DFT results

Q: What does DFT (r2SCAN) give for VTa2NbN4 (space group P3m1) (at 6 GPa)?
A: The electronic density of states near the Fermi level (within about 0.2 eV) is 0.302 states/eV per atom.

Task: estimate the optB86b-vdW result for rock-salt InSe (space group Fm-3m).
Answer: electronic density of states near the Fermi level (within about 0.2 eV) 0.502 states/eV per atom, average band velocity magnitude at E_F 8.397 10⁵ m/s and E − E(R3m) 28.07 meV atom⁻¹

Q: What does DFT-PBEsol give for the Nb-Ru-Co compound Nb2Ru3Co3 (space group P-4m2) (+0.5% strain applied along the [100] axis)?
A: The electronic density of states near the Fermi level (within about 0.2 eV) is 1.074 states/eV per atom, the E_strained − E_unstrained is 0.138 meV atom⁻¹ and the uniaxial stress σ (positive in tension) is 0.986 GPa.

Q: What does DFT (LDA) give for GeBiGaS4 (space group R3m) (constrained to the GeBiSbS4 lattice) (remark: doubtful)?
A: The electronic density of states near the Fermi level (within about 0.2 eV) is 0.089 states/eV per atom.

Task: estimate the DFT-PBE result for SnSi2CGe2 (space group Cm) (+2.4% biaxial strain in the (001) plane) (remark: doubtful).
Answer: electronic density of states near the Fermi level (within about 0.2 eV) 0.147 states/eV per atom

Task: estimate the DFT (r2SCAN) result for PdAuSn8 (space group C222) (+2% biaxial strain in the (001) plane) (remark: doubtful: the k-mesh, or the interpolation on it, may be too coarse).
Answer: electronic density of states near the Fermi level (within about 0.2 eV) 0.420 states/eV per atom

Q: What does DFT-PBEsol give for the Ni-Zn compound NiZn (space group R-3m) (initialized in the CuPt-type phase)?
A: The electronic density of states near the Fermi level (within about 0.2 eV) is 0.769 states/eV per atom and the average band velocity magnitude at E_F is 4.151 10⁵ m/s.

Q: What does SCAN give for strontium zirconium ruthenium oxide (Sr2ZrRuO6) (space group P4/mmm) (2 GPa)?
A: The electronic density of states near the Fermi level (within about 0.2 eV) is 0.478 states/eV per atom and the highest spin moment of any atom is 0.000 μB.

Task: estimate the vdW-DF result for yttrium iron cobalt boride (Y2FeCo3B4) (space group C222) (+3.6% [001] uniaxial strain, lateral dimensions fixed).
Answer: electronic density of states near the Fermi level (within about 0.2 eV) 0.417 states/eV per atom, E_strained − E_unstrained 14.15 meV atom⁻¹ and uniaxial stress σ (positive in tension) 10.04 GPa

Q: What does DFT-PBE give for ZrWS2Te2 (space group P-6m2)?
A: The electronic density of states near the Fermi level (within about 0.2 eV) is 0.515 states/eV per atom.

Task: estimate the AM05 result for Ag2In2Bi (space group Cm).
Answer: electronic density of states near the Fermi level (within about 0.2 eV) 0.395 states/eV per atom

Q: What does LAK give for the Mn-Pt-Ni compound Mn2PtNi5 (space group P4/mmm)?
A: The electronic density of states near the Fermi level (within about 0.2 eV) is 0.389 states/eV per atom, the spin polarization ratio near the Fermi energy is -27.54 % and the highest spin moment of any atom is 3.679 μB.

Task: estimate the DFT-PBE result for ScB3P4 (space group R3m) (3 GPa).
Answer: electronic density of states near the Fermi level (within about 0.2 eV) 0.399 states/eV per atom

Q: What does rSCAN give for Te (space group Pm-3m)?
A: The electronic density of states near the Fermi level (within about 0.2 eV) is 0.562 states/eV per atom and the average band velocity magnitude at E_F is 15.66 10⁵ m/s.

Task: estimate the DFT-PBE result for the Ba-Mg-Pb compound BaMg2Pb2 (space group P4/nmm) (under biaxial strain of +0.75% in the (001) plane) (remark: doubtful).
Answer: electronic density of states near the Fermi level (within about 0.2 eV) 0.259 states/eV per atom

Q: What does DFT-PBEsol give for cesium lanthanum iridium oxide (CsLaIrO4) (space group I4mm)?
A: The electronic density of states near the Fermi level (within about 0.2 eV) is 0.668 states/eV per atom.